r2SCAN+rVV10 run on Sm-doped polar orthorhombic ZrO2 (Pca2₁) with Sm on 12.5% of cation sites and charge-compensating vacancies on 3.12% of O sites, zero external stress, random alloy modelled by one Zr28Sm4O62 SQS (remark: not checked against measurements; a more distorted form of the stress-free polar phase is lower) finished: cell parameter a = 5.299 angstrom, lattice constant b = 5.117 angstrom, cell parameter c = 5.177 angstrom
DFT (r2SCAN) run on wurtzite-type GaN with boron substituted on 4.17% of the cation sites, (0001) growth plane, -1% biaxial strain, disorder represented by a single quasi-random Ga46B2N48 supercell (remark: not checked against measurements) finished: cell parameter a = 3.126 angstrom, cell parameter c = 5.168 angstrom
DFT-LDA run on 8-formula-unit SrTiO3 perovskite supercell with 4 Hf substituted for Ti, unstressed Cc phase, one quasi-random configuration, a ≤ b ≤ c in the pseudocubic frame (remark: not checked against measurements; its symmetry isn't settled) finished: lattice parameter along the a axis = 3.928 angstrom, lattice parameter b = 3.963 angstrom, unit-cell edge length c = 3.963 angstrom, formula-unit volume = 61.68 Å3, average inter-octahedral bond angle at the shared anions = 162.7 °, maximum lattice angle deviation from 90° = 0.2 °
DFT (PBEsol) run on rock salt GaN with Sc on 20.8% of the cation sites, stress-free, one quasi-random Ga38Sc10N48 cell finished: cell parameter a = 4.280 angstrom
DFT (r2SCAN) run on magnesium-doped ZnO, hexagonal BN-like polymorph with planarity enforced, 33.3% cation-site doping, 0% biaxial strain relative to the wurtzite phase's (0001) plane, one Zn32Mg16O48 SQS cell (remark: not checked against measurements) finished: cell parameter a = 3.247 angstrom, cell parameter c = 4.716 angstrom
r2SCAN+rVV10 run on wurtzite AlN co-doped with B (12.5% of cation sites) and La (12.5% of cation sites), zero external stress, random alloy modelled by one Al36B6La6N48 SQS (remark: not checked against measurements) finished: cell parameter a = 3.203 angstrom, cell parameter c = 5.044 angstrom
DFT (PBEsol) run on perovskite phase of BiAlO3, fully optimized at 0 GPa, space group R3c, pseudocubic axes chosen so that a ≤ b ≤ c finished: lattice parameter along the a axis = 3.805 angstrom, lattice parameter b = 3.805 angstrom, unit-cell edge length c = 3.805 angstrom, formula-unit volume = 55.08 Å3
DFT (r2SCAN) run on random zinc-blende Cd0.75Mg0.25Te alloy finished: cell length a = 6.534 angstrom, average cadmium-tellurium bond length = 2.839 angstrom, average magnesium-tellurium bond length = 2.800 angstrom
DFT-LDA run on rutile TiO2 with 1 Al for Ti and 1 interstitial H in 8 formula units, lowest arrangement found, (110) film clamped to the lattice of SnO2, space group P1, the ideal rutile cell's axes a ≤ b (remark: not checked against measurements) finished: lattice parameter along the a axis = 4.504 angstrom, lattice parameter b = 4.568 angstrom, unit-cell edge length c = 3.192 angstrom, formula-unit volume = 32.74 Å3, maximum lattice angle deviation from 90° = 4.2 °
DFT (PBEsol) run on layered hexagonal (held flat) Al0.83Sc0.17N with La on 8.33% of the cation sites, stress-free, one quasi-random Al36Sc8La4N48 cell (remark: not checked against measurements) finished: cell parameter a = 3.460 angstrom, cell parameter c = 4.327 angstrom
DFT (r2SCAN) run on Hf0.5Zr0.5O2 in the polar orthorhombic phase (space group Pca2_1, No. 29) with uncompensated V_O on 1.56% of O sites, zero external stress, random alloy modelled by one Hf16Zr16O63 SQS (remark: not checked against measurements) finished: cell parameter a = 5.264 angstrom, lattice constant b = 5.052 angstrom, cell parameter c = 5.070 angstrom
DFT (r2SCAN) run on random hcp Ru0.833Ta0.167 alloy finished: cell length a = 2.743 angstrom, lattice constant c = 4.370 Å, average Ru-Ru nearest-neighbor distance = 2.712 angstrom, average ruthenium-tantalum bond length = 2.729 angstrom, average Ta-Ta nearest-neighbor distance = 2.911 angstrom
r2SCAN+rVV10 run on Dy-doped polar orthorhombic HfO2 (Pca2₁) with Dy on 6.25% of cation sites and charge-compensating vacancies on 1.56% of O sites, zero external stress, random alloy modelled by one Hf30Dy2O63 SQS (remark: not checked against measurements) finished: cell parameter a = 5.247 angstrom, lattice constant b = 5.034 angstrom, cell parameter c = 5.073 angstrom
DFT-LDA run on wurtzite GaN co-doped with Mg (12.5% of cation sites) and Ge (12.5% of cation sites), zero external stress, random alloy modelled by one Ga36Mg6Ge6N48 SQS (remark: not checked against measurements) finished: cell parameter a = 3.170 angstrom, cell parameter c = 5.149 angstrom
DFT (PBEsol) run on scandium-doped AlN, hexagonal BN-like polymorph with planarity enforced, 8.33% cation-site doping, -2% biaxial strain relative to the wurtzite phase's (0001) plane, one Al44Sc4N48 SQS cell (remark: not checked against measurements) finished: cell parameter a = 3.087 angstrom, cell parameter c = 4.520 angstrom
r2SCAN+rVV10 run on polar o-Hf0.5Zr0.5O2 co-doped on the cation sublattice with La (3.12%) and Ta (3.12%), zero external stress, random alloy modelled by one Hf15Zr15LaTaO64 SQS (remark: not checked against measurements) finished: cell parameter a = 5.263 angstrom, lattice constant b = 5.058 angstrom, cell parameter c = 5.080 angstrom